Calculations on the 8-formula-unit perovskite BaZrO₃ cell containing 2 Nb in place of Zr and 1 vacant Ba site (minimum-energy configuration among those examined, no residual stress, sp. gr. R3̄m) with r²SCAN+rVV10 (remark: not checked against measurements) yield a proportion of the valence band edge derived from oxygen states of 0.99, a proportion of the conduction band edge derived from niobium states of 0.50, a proportion of the conduction band edge derived from zirconium states of 0.39 and a proportion of the conduction band edge derived from oxygen states of 0.07.
Calculations on anatase TiO2 with 4 Zn for Ti and 8 Sb for Ti in 12 formula units (lowest arrangement found, stress-free, space group Cm) with r²SCAN+rVV10 (remark: not checked against measurements) yield a proportion of the valence band edge derived from oxygen states of 0.73, a proportion of the valence band edge derived from zinc states of 0.22, a proportion of the conduction band edge derived from oxygen states of 0.47, a proportion of the conduction band edge derived from antimony states of 0.44 and a proportion of the conduction band edge derived from zinc states of 0.08.
With r²SCAN+rVV10, we obtain for rutile TiO2 with 2 Al for Ti and 1 Mo for Ti in 16 formula units (lowest arrangement found, stress-free, space group Cm) (remark: not checked against measurements) a proportion of the valence band edge derived from oxygen states of 0.98, a proportion of the conduction band edge derived from titanium states of 0.43, a proportion of the conduction band edge derived from molybdenum states of 0.41 and a proportion of the conduction band edge derived from oxygen states of 0.16.